Calculated properties

* Cl8 Mn7 O18 Sb10 (space group P-1): r²SCAN+U+rVV10 formation energy -1.64 eV atom⁻¹
* Ba1 Ge3 Rh1 (space group I4mm): DFT (r2SCAN) formation energy -0.59 eV atom⁻¹
* B16 Cu1 O48 Sr7 Zr8 (space group P1): r²SCAN0 formation energy -3.14 eV atom⁻¹
* Ni1 P1 V1 (space group Pnma): DFT (LDA) formation energy -0.89 eV atom⁻¹
* Al2 Co1 Fe4 (space group R3m): DFT (r2SCAN) formation energy -0.21 eV atom⁻¹
* Hf3 N1 Zn3 (space group Fd-3m): revTPSS formation energy -0.78 eV atom⁻¹
* Ba1 O4 Ru1 Sr1 (space group I4mm): DFT (r2SCAN) formation energy -2.31 eV atom⁻¹
* As2 Ca1 Ga2 O7 (space group R32): r²SCAN+rVV10 formation energy -2.00 eV atom⁻¹
* Ag1 Mg3 O4 (space group Pm-3m): DFT (r2SCAN) formation energy -2.18 eV atom⁻¹
* TlPdSe (space group Pnma): DFT (r2SCAN) formation energy -0.29 eV atom⁻¹
* HgTe (space group P3221): optB86b-vdW formation energy -0.07 eV atom⁻¹; vs experimental value: HgTe (F-43m): formation enthalpy -33.9 kJ/mol (298 K)
* ZrTi2N2 (space group R-3m): DFT (r2SCAN) formation energy -1.61 eV atom⁻¹
* beta-lead orthovanadate: DFT (r2SCAN) formation energy -2.08 eV atom⁻¹; vs experimental value: formation enthalpy -567.7 kcal/mol (powder, 298.15 K, from the elements, solution calorimetry)
* Ca4 S1 Sb2 (space group I-42d): r²SCAN+rVV10 formation energy -1.51 eV atom⁻¹
* Fe5 Ge1 Ni6 (space group Immm): DFT (r2SCAN) formation energy -0.12 eV atom⁻¹
* TcZn15Sn16Sb16P16 (space group P1): r²SCAN+rVV10 formation energy -0.12 eV atom⁻¹
* Ga1 Nb5 (space group Cmmm): DFT (r2SCAN) formation energy -0.15 eV atom⁻¹
* Ba1 Pd2 S4 (space group P2_1/m): DFT (r2SCAN) formation energy -0.82 eV atom⁻¹
* Al1 Au1 Ni2 (space group P4/mmm): DFT (r2SCAN) formation energy -0.36 eV atom⁻¹
* K1 Mo1 N2 (space group I-42d): DFT (r2SCAN) formation energy -0.53 eV atom⁻¹
* CaTi2F10 (space group P21/m): PBE0 formation energy -3.71 eV atom⁻¹
* Heusler CeAg2In: DFT (r2SCAN) formation energy -0.36 eV atom⁻¹
* wurtzite GaN (space group P63mc): DFT (r2SCAN) formation energy -0.65 eV atom⁻¹; vs experimental value: formation enthalpy -160 kJ/mol
* O1 Sc4 Y1 (space group Cmcm): DFT (r2SCAN) formation energy -0.94 eV atom⁻¹
* CuC3H6S3I (space group P-1): r²SCAN+rVV10 formation energy -0.09 eV atom⁻¹
* As1 In2 P1 (space group I-42d): HSE06+D3 formation energy -0.29 eV atom⁻¹
* CoRh2Pb3 (space group Pmma): DFT (r2SCAN) formation energy 0.03 eV atom⁻¹
* V6O11 (space group P-1): r²SCAN+U+rVV10 formation energy -2.50 eV atom⁻¹; vs experimental value: formation enthalpy -4096.8 kJ/mol (298 K)
* orthorhombic lanthanum indate (space group Pnma): SCAN formation energy -2.81 eV atom⁻¹
* Hg24Cd7MnSe32 (space group Cm): r²SCAN+rVV10 formation energy -0.35 eV atom⁻¹
* B6 Mn2 Y1 (space group Immm), without spin polarization: DFT (r2SCAN) formation energy -0.50 eV atom⁻¹
* Ag1 Pt2 Se4 (space group Fd-3m): r²SCAN+rVV10 formation energy -0.31 eV atom⁻¹